Q: What does PBEsol give for As3Al2N3P2 (Cm)?
A: The density of states within about 0.2 eV of the Fermi level is 0.102 states/eV per atom.

Q: What does TASK give for TiMnCrO6 (#149) (remark: not the ground state)?
A: The density of states within about 0.2 eV of the Fermi level is 0.386 states/eV per atom, the spin polarisation near the Fermi level is 100 % and the largest spin moment on one atom is 3.067 μB.